Calculated properties

Compound  Symmetry  System  Functional  Remark  Result
TiAl3-type Pd3In  I4/mmm  uniaxial strain ε = -3% along [100]  GGA-PBEsol  -  DOS near EF (about ±0.2 eV) 0.499 states/eV per atom; average electron speed at the Fermi level 5.455 10⁵ m/s; strain energy per atom 4.628 meV per atom; uniaxial tensile stress (negative in compression) -2.878 GPa
CdHfF6  R-3  under 6 GPa pressure  mBEEF  -  mean atomic volume 13.5 Å³/atom
CoAu7  Fm-3m  -  PET-OMat-S (machine-learned potential)  not the ground state  enthalpy of formation 0.12 eV per atom
InN  P42/mnm  biaxially strained by -1% in the (001) plane  AM05  -  strain energy per atom 1.840 meV per atom; direction-averaged in-plane stress σip (positive for tension) -1.603 GPa
Y3Sc3B2N8  R3m  -  HSE06  -  enthalpy of formation -0.87 eV per atom
SnB2O3F2  P31m  -  EV93  -  CBM effective mass 1.21 m_e
ErNiO2  R-3m  -  MACE-MPA-0 (machine-learned potential)  not the ground state; without LO-TO splitting  highest phonon wavenumber at q = 0 (without LO–TO splitting) 591 cm⁻¹
Lu2ScAgO6  P-1  -  HSE06  -  calculated minimum direct energy gap 2.513 eV; median optical transition energy 8.197 eV
Sb2AgTe4  P3m1  -  LDA  -  DOS near EF (about ±0.2 eV) 0.473 states/eV per atom
C22H24Te4  P-1  -  TASK  doubtful  CBM effective mass 5.26 m_e
CdSn4Se5  I4/m  biaxially strained by +1.5% in the (001) plane  GGA-PBEsol  -  lattice parameter a 9.434 Å; unit cell dimension c 5.886 Å; calculated density 6.226 g/cc; average nearest-neighbor distance 2.902 Å; shortest Sn nearest-neighbour distance 2.937 Å; maximum first-shell bond length around tin 3.152 Å
Li2SnI4  P-1  P-1 order  GGA-PBEsol  -  enthalpy of formation -1.07 eV per atom